Simulation summary

Formula; Space group; System; Functional; Remark; Result; observed
CsGdSeS; P2/m, #10; 1 + 1 superlattice; PBEsol; -; "hole mass (harmonic mean over directions) 0.428 m_e; shear modulus (Hill average) 23.68 GPa; Young's modulus (Hill average) 59.31 GPa; largest spin moment on one atom 6.930 μB; Poisson's ratio (Hill average) 0.253; longitudinal speed of sound in a polycrystal 3.607 km/s"; -
ZnGa2Se2S2; Cmm2; 1 + 1 superlattice; HLE17; doubtful; hole mass (harmonic mean over directions) 0.911 m_e; -
silver dicyanamide; Cmcm, #63; -; r2SCAN+D3(BJ); doubtful; hole mass (harmonic mean over directions) 1.076 m_e; -
CsAg2I2Br; Cmcm, #63; -; r²SCAN; doubtful; hole mass (harmonic mean over directions) 1.161 m_e; -
ordered Ba0.5Sr0.5InSnH; Pm, #6; 1 + 1 superlattice; PBEsol; -; hole mass (harmonic mean over directions) 0.091 m_e; -
ordered Ba0.5Sr0.5S3; Pc, #7; 2 + 2 superlattice; PBEsol; -; hole mass (harmonic mean over directions) 0.967 m_e; -
ordered CuCNSe0.5S0.5; Pm, #6; 1 + 1 superlattice; PBEsol+D3(BJ); -; hole mass (harmonic mean over directions) 0.641 m_e; -
ordered Ba0.5Sr0.5MgO4; C2, #5; 1 + 1 superlattice; r²SCAN; -; hole mass (harmonic mean over directions) 2.086 m_e; -
Rb2ZrBr6; Fm-3m, #225; -; PBEsol; doubtful; hole mass (harmonic mean over directions) 1.118 m_e; -
MgSnN2; Cm; -; r²SCAN; doubtful; hole mass (harmonic mean over directions) 0.572 m_e; -
Ti2Ru3Sb2; R3m, #160; -; MVS; -; hole mass (harmonic mean over directions) 0.769 m_e; -
InP; P42/mnm; -; PBEsol; -; hole mass (harmonic mean over directions) 0.171 m_e; InP (F-43m): hole mass = 0.64 m_e
tetragonal rutile tin dioxide; -; -; SCAN; -; hole mass (harmonic mean over directions) 1.408 m_e; -
InBiV2O8; P2/c, #13; 2 + 2 superlattice; vdW-DF-cx; -; hole mass (harmonic mean over directions) 0.954 m_e; -
SrSnN2; I-42d, #122; -; PBEsol; -; hole mass (harmonic mean over directions) 0.599 m_e; -
ordered IrSnSe0.5S0.5; Pc, #7; 2 + 2 superlattice; r2SCAN+SOC; -; hole mass (harmonic mean over directions) 0.271 m_e; -